Formula  Space group  Case  Functional  Remark  Result
cubic strontium difluoride  -  under biaxial strain of -2.4% in the (001) plane  DFT-PBEsol  -  energy relative to the unstrained cell 8.962 meV/atom; mean in-plane stress, positive in tension -3.464 GPa
ceria (cerium(IV) oxide)  -  +1.5% biaxial strain parallel to (001), zero out-of-plane strain  SevenNet-l3i5 (machine-learned potential)  -  energy relative to the unstrained cell 7.719 meV/atom; mean in-plane stress, positive in tension 5.886 GPa
hexagonal LaCl3  P63/m  -4.5% biaxial strain in the (0001) plane, other dimensions held  DFT-PBEsol  -  energy relative to the unstrained cell 27.49 meV/atom; mean in-plane stress, positive in tension -3.982 GPa
tetragonal lead titanium oxide  P4mm  under biaxial strain of -2% in the (001) plane  LAK  -  energy relative to the unstrained cell 4.020 meV/atom; mean in-plane stress, positive in tension -2.886 GPa
fcc elemental silver  -  shear strain of +3% between the [110] and [001] directions  DFT-PBEsol  doubtful  energy relative to the unstrained cell 1.192 meV/atom
HfSiC2  P-4m2  -3% [100] uniaxial strain  DFT-PBE  -  energy relative to the unstrained cell 10.63 meV/atom; uniaxial stress, positive in tension -8.435 GPa
In  I4/mmm  +3% uniaxial strain along [100], other dimensions held  DFT-PBEsol  doubtful  energy relative to the unstrained cell 2.722 meV/atom
LiBaF3  Pm-3m  +1% uniaxial strain along [001]  WC  -  energy relative to the unstrained cell 0.248 meV/atom; uniaxial stress, positive in tension 1.157 GPa
B2 cobalt monoaluminide  -  under biaxial strain of +0.8% in the (001) plane  EAM (force field)  -  energy relative to the unstrained cell 0.269 meV/atom; mean in-plane stress, positive in tension 0.429 GPa
δ-AuSn  P63/mmc  +3% biaxial strain in the (11-20) plane  PET-OMAD-S (machine-learned potential)  -  energy relative to the unstrained cell 12.02 meV/atom; mean in-plane stress, positive in tension 2.720 GPa
ScAlN2  R-3m  +1.6% biaxial strain in the (0001) plane  PET-OMAD-S+D3(BJ) (machine-learned potential)  -  energy relative to the unstrained cell 8.115 meV/atom; mean in-plane stress, positive in tension 8.331 GPa
GeSi3  P3m1  under biaxial strain of +1.6% in the (0001) plane  PET-OMat-S (machine-learned potential)  -  energy relative to the unstrained cell 6.232 meV/atom; mean in-plane stress, positive in tension 2.910 GPa